Simulation summary

MoSi2 in I4/mmm, cleavage through a sheet of O on Si sites in the (001) plane, C11b structure, 2.44 O per nm² or 1 per 4 primitive cells of the plane, neutral cell, cut between atomic planes 1.33 Å apart, with Si outermost on both sides / r²SCAN / decohesion stress at 0.25 Å opening without atomic relaxation: 23.3 GPa / decohesion stress at 0.45 Å opening without atomic relaxation: 29.2 GPa / decohesion stress at 0.56 Å opening without atomic relaxation: 29.9 GPa / decohesion stress at 0.65 Å opening without atomic relaxation: 29.6 GPa / decohesion stress at 0.9 Å opening without atomic relaxation: 26.2 GPa / decohesion stress at 1.4 Å opening without atomic relaxation: 15.4 GPa
α-quartz silicon(IV) oxide, P(O) / r²SCAN (remark: this charge state isn't settled) / μ_P in the PAW sphere at defect charge state q = +4: 0.42 μ_B
a-Ta₂O₅ with OH coverage of 4.7 nm⁻², C atom (in C9H24N3Zr; bonded to 3 H and N; one of 3 alike) of the adsorbed product of the step O-H* + Zr(NEtMe)4 → O-Zr(NEtMe)3* + HNEtMe, coverage 0.79 per nm² / r2SCAN ΔSCF on r2SCAN+rVV10 geometries (remark: its lab check passed, but had no case like this; one small patch, and a learned potential made the glass; the surface is metastable, as it has a lower form; the product may have lower forms) / C 1s core ionization energy (relative to the vacuum level of the surface with no adsorbate, calibrated using one experimental peak): 290.21 eV
wurtzite Zn₀.₆₇Mg₀.₃₃O with Na on 8.33% of the cation sites and compensating vacancies on 4.17% of the O sites, stress-free, one quasi-random Zn28Mg16Na4O46 cell, single domain / LDA (remark: the same calculation in r2SCAN+rVV10 missed its lab check) / 33 component of the piezoelectric strain tensor d: 18.6 pm/V / 31 component of the piezoelectric strain tensor d: -7.8 pm/V / 15 component of the piezoelectric strain tensor d: -14.5 pm/V / d33,f of a substrate-clamped film along the c axis: 9.81 pm/V
La-doped polar orthorhombic HfO₂ (Pca2₁) with La on 6.25% of cation sites and charge-compensating vacancies on 1.56% of O sites, (001) film at 0% biaxial strain, one quasi-random Hf30La2O63 cell, single domain, axis 1 the long one and 3 along the polarization as counted from fluorite / PBEsol (remark: not checked against measurements) / piezoelectric tensor component e33: -1.39 C m⁻² / piezoelectric tensor component e31: -1.56 C m⁻² / piezoelectric tensor component e32: -1.45 C m⁻² / piezoelectric tensor component e15: -0.29 C m⁻² / piezoelectric tensor component e24: 0.61 C m⁻²
surface-fluorinated (1̄11)-oriented monoclinic HfO₂ (fluorine areal density 18.3 nm⁻²), C atom (bonded to H and 2 C; one of 5 alike) of intact adsorbed aniline, coverage 0.76 per nm² / HSE06 ΔSCF on r2SCAN+rVV10 geometries (remark: not checked against measurements; the surface is metastable, as it has a lower form; a bond of the surface opens) / core-level C 1s binding-energy shift relative to C bonded to H and 2 C in gaseous aniline, a mean over 5 such atoms: 0.89 eV
one Pt atom on free-standing pristine monolayer 1H-WSe2, at 4% biaxial tension / RPBE on r2SCAN+rVV10 geometries (remark: not checked against measurements; the top is a crossing of two electronic states; assumes that the spin changes freely) / energy barrier for passing through the monolayer from its lowest-energy site: 1.16 eV
pristine (111) facet of Ni, ordered monolayer of the amine C12H27N (R-NH2 → RNH2*, R = dodecyl), 4.81 molecules per nm², 1 per cell / BEEF-vdW on rev-vdW-DF2 geometries (remark: not checked against measurements) / energy change per molecule on reaction of the gas with the uncoated surface (negative if energy is released): -1.25 eV / bare-surface work function Φ0: 5.28 eV
a-InGaZnO (In:Ga:Zn = 4:1:1), 11 O atoms (those within 4 Å of the defect) at interstitial H (charge -1; as H on metal; nearest metals Zn at 1.7 Å, In at 1.9 Å, In at 3.1 Å, Zn at 3.2 Å and In at 3.2 Å) / r²SCAN (remark: not checked against measurements; a learned potential made the glass; usually not the lowest form at this charge; without the cell's charged background, about 0.2 eV higher per unit of positive charge) / mean initial-state ΔEB(O 1s) relative to the same atoms with no defect: 0.06 eV
Ir(Me-amd)(CO)2 adsorbed on Ir(111) precovered with 5.6 CO per nm², 1.61 nm² cell, Me-amd: N,N'-dimethylacetamidinate / optB88-vdW//rev-vdW-DF2 (remark: the same calculation in rev-vdW-DF2 missed its lab check on clean surfaces) / binding energy to the surface (negative if bound): -2.53 eV / adsorption energy relative to that on the clean surface (positive = destabilized): 0.83 eV
pristine tungsten (110) substrate, C atom (bonded to 2 H and 2 C; C-C 1.52 Å) of intact adsorbed BuSH, coverage 0.88 per nm² / r2SCAN ΔSCF on r2SCAN+rVV10 geometries (remark: not checked against measurements; at best metastable, as a reacted form is lower) / initial-state part of the C 1s shift (relative to C bonded to 2 H and 2 C in gaseous BuSH, 1.52 and 1.53 Å from its heavy neighbours, after adding the adsorbate-free surface's work function): 0.93 eV
cobalt metal (101̄1) surface in P6₃/mmc, unreconstructed, terrace ending in a close pair of planes / RPBE on rescaled PBEsol geometries (remark: not checked against measurements) / E_vac − EF: 4.58 eV [experiment: Co (phase not stated): work function 5 eV (typical literature value)]
Ga–As bond cleavage in Ga(OH)₂(H₂O)-AsH₂ (a cluster model of GaAs) by HF in aqueous solution, 1 further explicit water, etchant at 1 mol/L, a path on which the metal first binds the new group / ωB97M-V/C-PCM//B3LYP-D4 (remark: this method missed its lab check; includes the metal's uptake of water; the metal may hold too few waters) / G_rel of the reactant complex (RC) at 25 °C, with the infinitely separated reactants set to zero: -3.5 kJ mol⁻¹ / relative Gibbs free energy of TS1 (Ga-F bond forming and 2 H transfers, 25 °C, separated reactants set to zero): 23.9 kJ mol⁻¹ / Gibbs free energy of the first intermediate (bond intact, new non-water ligand on the metal) relative to the separated reactants at 25 °C: -31.5 kJ mol⁻¹ / Gibbs energy ΔG at 25 °C of transition state 2 (3 hydrogen transfers) referenced to infinitely separated reactants: 57.5 kJ mol⁻¹ / Gibbs free energy change at 25 °C from the separated reactants to the second intermediate, with the bond intact and a new non-water ligand on the metal center: 28.6 kJ mol⁻¹ / free energy of the product complex with respect to the isolated reactants at 25 °C: 7.7 kJ mol⁻¹
HCO adsorbed on Rh(111) already carrying 3.0 PF₃ adsorbates per square nanometre, 1.01 nm² cell / rev-vdW-DF2 / minimum adsorbate–surface C–Rh distance: 2.08 Å / minimum adsorbate–surface O–Rh distance: 2.07 Å / r(C–H) within the adsorbate: 1.11 Å / r(C–O) within the adsorbate: 1.29 Å
Al₂O₃ (amorphous) on MoS₂ (monolayer), Al atom (bonded to 3 O at 1.68 to 1.81 Å and 1 S at 2.41 Å; bonded to the added S; 2.0 Å into the amorphous Al2O3 from the interface) at S on O's site (charge +2; 0.6 Å into the amorphous Al2O3 from the interface) in a stack / PBEsol ΔSCF on HSE06+D3(BJ) geometries (remark: atoms' shifts narrowly missed their lab check; one small model of the interface; includes a wider rearrangement of the stack; atoms move off their sites; the frozen core made Al's shifts 12% off in test molecules) / Al 2p chemical shift from the average binding energy in the bulk-like region of the amorphous Al₂O₃ in the absence of the defect: 0.32 eV / ΔE_init(Al 2p) relative to the mean binding energy inside defect-free a-Al₂O₃: 0.72 eV / ΔBE(Al 2p), final-state component, w.r.t. avg. BE inside defect-free a-Al₂O₃: -0.40 eV
free-standing (010) slab of polar orthorhombic (Pca21) Hf₀.₅Zr₀.₅O₂ with 6 cation layers, polar axis c, Hf and Zr in alternate planes, with 2 × (O added as a peroxide) on each face per 27 Å² cell / HSE06 on r2SCAN+rVV10 geometries (remark: not checked against measurements; the k-mesh can miss a band edge) / ionization potential (IP) at the face with the higher vacuum level: 8.81 eV / ionization energy of the surface with the lower vacuum level: 7.51 eV / electron affinity χ on the side with the higher vacuum level: 4.69 eV / lower-vacuum-level-side electron affinity: 3.39 eV
gaseous Sb(OH)3, name: trihydroxoantimony / G0W0@ωB97X-D3(BJ)//ωB97X-D3(BJ) (remark: not checked against measurements) / ionization energy of occupied level 8, counted from the highest, degenerate levels grouped: 17.0 eV / ionization energy of occupied level 9, counted from the highest, degenerate levels grouped: 19.3 eV / ionization energy of occupied level 10, counted from the highest, degenerate levels grouped: 30.5 eV / ionization energy of occupied level 11, counted from the highest, degenerate levels grouped: 31.3 eV
threefold-coordinated Si atom with one dangling bond and three C neighbours, near the interface between SiO₂ and the polar (0001) and (000-1) faces of 4H-SiC (model no. 3), 0.6 Å into the 4H-SiC from interface 1, the Si face, (0001), of 4H-SiC against SiO2, total charge 0, reaction: Si-H → bare Si + H on a nearby anion / r2SCAN + transition-state theory with a kT/h prefactor (remark: one path at one site in one model; the same calculation in HSE06 missed its lab check) / base-10 logarithm of the zero-point-corrected forward rate in s⁻¹ at 125 °C: -27.8 / base-10 logarithm of the zero-point-corrected forward rate in s⁻¹ at 400 °C: -11.0
inward O diffusion step at the CoAl(110) surface terminated by Al and Co, the most weakly bound atom of an adsorbed layer of 4.4 O atoms/nm² (3 per cell), with the others left on the surface, from its most stable site on the surface to that up to 2.15 Å deep / r2SCAN+rVV10 + harmonic transition-state theory on rescaled rev-vdW-DF2 geometries and vibrations (remark: not checked against measurements; the slab may have a lower magnetic state; a lower route may have been missed; the saddle leads to a state with another adatom moved) / log10 k (k in s⁻¹) at 200 °C: -12.6 / log10 k (k in s⁻¹) at 300 °C: -8.2 / log10 k (k in s⁻¹) at 400 °C: -5.0
clean Mo(110) surface after addition of 21.5 H/nm², recoil ejection of Mo from the surface, kick along the outward normal to the Mo atom, which has 10 Mo-Mo and 4 Mo-H bonds to the surface and lies 1.17 Å below the highest atom, 0.84 nm² cell at 0 K / r²SCAN (remark: this method missed its lab check on differences between elements' cohesive energies) / unrelaxed removal energy of neutral Mo (all atoms fixed): 9.28 eV
zircon-type ZrSiO₄, Hᵢ-F(O) associate, charge -1, spin 1/2, about C1 symmetry, nucleus: Zr with 7 O at 2.19 to 2.35 Å and 1 F at 2.30 Å, with the most spin / r2SCAN on HSE06 geometries (remark: hardly checked against measurements for such a metal; the orbital term is left out, and may be large; the isotropic part lacks core polarization; in a test radical the isotropic part was over 25% off the all-electron value) / ⁹¹Zr anisotropic hyperfine coupling constant b (A∥ = a + 2b): 19.6 MHz
β-Si₃N₄(0001) carrying 6.0 nm⁻² NH₂ and 6.0 nm⁻² NH, NH₂-to-F exchanged at 4.0 nm⁻², one impact of a neutral 50 eV Ar atom, incident along the normal, aimed at a point 0.1 Å from the highest Si atom, on a line that passes 0.54 Å from H 0.8 Å above the top and 0.95 Å from N at the top, slab at 0 K / r2SCAN+rVV10 on r2SCAN geometries (remark: not checked against measurements; a longer run might end differently; one trajectory, not a mean) / total-energy difference, final state (relaxed slab, departed species at rest) minus initial state (undisturbed slab, free projectile): 6.27 eV
the aqueous cleavage of the B-O bond of BF2-OSi(OH)3 (a cluster model of borosilicate glass) by H3PO4, 3 further explicit waters, etchant at 1 mol/L, associative path / PBE0-D3(BJ)/SMD//B3LYP-D4 (remark: this method missed its lab check; no saddle was found, so a constrained structure stands in for it) / ΔG_TS2 (B-O breaking + H transfer, T = 25 °C, relative to the free reactants): 36.7 kJ mol⁻¹
divanadium nitride in P3̄1m, Re diffusing by the vacancy mechanism, on V's site, paired with a vacancy of V / optB86b-vdW on r2SCAN geometries (remark: not checked against measurements) / Eb(solute–vacancy), with Eb > 0 for attraction: 0.42 eV